DFT results

Within DFT (PBEsol), As₂BaRu (space group No. 166) is found to have a DOS within ~0.2 eV of EF of 0.526 states/eV per atom, an arithmetic mean of the Voigt and Reuss shear moduli of 36.22 GPa, a Hill Young's modulus EH of 94.98 GPa, a single-crystal elastic constant C11 of 161.1 GPa, a single-crystal elastic constant C12 of 78.23 GPa and a single-crystal elastic constant C13 of 49.67 GPa.
Al₃Fe₄ (space group No. 139) (uniaxial strain ε = +4.5% along [001]) was studied in HSE06 hybrid DFT, where its DOS within ~0.2 eV of EF equals 0.269 states/eV per atom, its near-EF spin polarization equals -18.96 %, its largest on-site spin moment equals 3.035 μ_B, its elastic strain energy equals 9.175 meV per atom and its longitudinal stress in uniaxial tension (+) or compression (−) equals 4.447 GPa.
rutile VO2 (space group P42/mnm) (at 2.5 GPa) was studied in r²SCAN+SOC, where its DOS within ~0.2 eV of EF equals 0.448 states/eV per atom, its largest on-site spin moment equals 1.108 μ_B and its maximum absolute site-resolved orbital moment m_orb equals 0.021 μ_B.
SrSn4 (space group I4/mmm) was studied in TASK, where its DOS within ~0.2 eV of EF equals 0.373 states/eV per atom.